DFT results

rhombohedral MoS8Ta3 in No. 160 / r²SCAN+rVV10 (remark: the magnetic order is undecided) / largest atomic moment: 0.21 μB / magnetisation: 0.00 T / size of the spin polarisation at Fermi level: 0.00 %
trigonal Ca24Co5O36Ti in No. 147 / r²SCAN+U / volume: 12 Å³ per atom
cubic Cu6O8Zn in No. 225 / r2SCAN meta-GGA / bulk modulus: 152 GPa
monoclinic GeNi4Si3(012) slab in No. 11 / r2SCAN meta-GGA / adsorption energy of whole H2O in r2SCAN: -0.53 eV
triclinic O40Pb25Ti7 in No. 1, no spin / r²SCANh / volume: 18 Å³ per atom
monoclinic HfOZr4(331) slab in No. 15 / r²SCAN+rVV10 / work function: 3.2 eV
cubic NaO3W(100) slab / r2SCAN meta-GGA / surface energy: 1.2 J/m²
Ca7FeNb8F48 in P-1 / r2SCAN meta-GGA / Debye mean of the sound speeds: 1.96 km/s / highest sound speed in any direction: 4.43 km/s / lowest sound speed in any direction: 1.23 km/s / acoustic impedance of a polycrystal: 8.0 MRayl / least lattice thermal conductivity at 300 K by Cahill's model: 0.53 W/(m K)
triclinic Ga4GeO14Si3 in No. 1, no spin / r2SCAN meta-GGA / calculated least direct gap: 4.17 eV
tetragonal InMoTi2 in No. 123 / r2SCAN meta-GGA / surface energy of the lowest termination of the easiest face: 1.20 J/m² / work function of the lowest termination of the easiest face: 3.95 eV
orthorhombic Br2Cl2MgNa2(100) slab in No. 65 / r²SCAN+rVV10 / surface energy: 0.3 J/m²
monoclinic CoO5RuSr in No. 15 / r2SCAN meta-GGA / formation energy: -1.7 eV per atom
K3GdBr3Cl3 in R3 / r²SCAN+rVV10 / volume: 34 Å³ per atom
rhombohedral Mg4S15TeZn12(21-31) slab in No. 160 / r2SCAN meta-GGA / surface energy: 0.8 J/m²
Ti2GaC MAX phase in P63/mmc, (10-11) surface / DFT (PBEsol) / surface energy: 2.3 J/m²
rock-salt scandium monoselenide(100) slab / r²SCAN+rVV10 / work function: 3.2 eV
cubic Bi6O19Sr4 in No. 197, Ni interstitial (Ni_i) / r2SCAN meta-GGA / change of the cell's net moment with one Ni atom added: 2 μB
monoclinic SSc3Te(20-3) slab in No. 11 / r2SCAN meta-GGA / work function: 3.1 eV
tetragonal GaNi6Si in No. 123 / r2SCAN meta-GGA / largest atomic moment: 0.27 μB / magnetisation: 0.17 T / size of the spin polarisation at Fermi level: 74 % / lead of parallel spins over the best other order: 13 meV per magnetic atom
tetragonal Bi4Pd15Pt in No. 123 / r2SCAN meta-GGA / formation energy: -0.2 eV per atom
TiMnGe2 in Pbam / r2SCAN meta-GGA / volume: 15 Å³ per atom
Y17Bi6SbO36 in P1 / r²SCANh / calculated band gap: 3.6 eV
hexagonal Cu5Gd(10-10) slab / RPBE (remark: on the GdCu side of (10−10), with the saddle 0.36 eV below the gas) / barrier to splitting gaseous H2O in RPBE: 0.00 eV
hexagonal ReSiZr(10-10) slab in No. 189 / r2SCAN meta-GGA / surface energy: 2.9 J/m²